Formula	Space group	System	Theory	Remark	Spin density integrated over the atom's Voronoi cell [electrons]	s-projected spin magnetization within the atom's PAW sphere [electrons]	Local p-channel spin population (PAW-sphere projection) [electrons]	d contribution to the site's PAW-sphere spin magnetisation [electrons]
HfO2	Pca21	C on O's site next to Ti on Hf's site, charge -1, spin 1/2, on the O site with 3 Hf at a mean 2.10 Å, about C1 symmetry, nucleus: Ti with 1 C at 1.89 Å and 6 O at 2.07 to 2.38 Å, part of the defect, 1.89 Å from the atom with the most spin	HSE06	this charge is never the stable one; the electron may be partly the host's own	0.098	0.001	0.003	0.089